First-principles data

PET-MAD corrected by r2SCAN, by classical dynamics at 300 K run on LaIrB (P21/c), temperature: 1200 finished: linear thermal expansivity at 300 K by molecular dynamics using an interatomic potential corrected by density functional theory = 7.8 ppm/°C
DFT (r2SCAN) run on Li2Ca6Sc4O11 (P-3m1) finished: energy width ΔE of the transparent range above the lowest plasmon resonance = 0.00 eV, hyperbolic bandwidth = 0.14 eV, CIE 1976 a,b chroma = 5, CIE 1976 lightness (L*) = 41, a* (+ red, − green) = -5, b* = 3
r2SCAN+rVV10 run on CsNdS2 (P63/mmc) finished: shear modulus G = 25 GPa, E-modulus = 63 GPa
HSEsol, of the electrons alone, at long wavelengths run on wurtzite BAs (P63mc) finished: birefringence magnitude = 0.088, refractive index n = 2.962 [experiment: BAs (zincblende, F-43m): refractive index = 3.04 (at 908 nm)]
hybrid DFT (HSE06) run on NbBO4 (I41/amd), temperature: 300 finished: lattice thermal cond. κ_latt ∥ c (T = 300 K, HSE06, Boltzmann eq.) = 49.69 W/m·K
DFT (r2SCAN) run on KLuMg6Se4S4 (P-3m1) finished: formation energy from the elements = -1.7 eV per atom
r2SCAN+rVV10 run on osarsite (OsAsS) finished: formation energy from the elements = -0.4 eV per atom
r2SCAN+rVV10, with independent particles run on Re2AgB3 (P-3m1) finished: k (film, λ = 193 nm) = 2.24, 193 nm refractive index (RI) of the film = 2.00, film thickness required to reach an optical density of 3 at 193 nm = 47 nm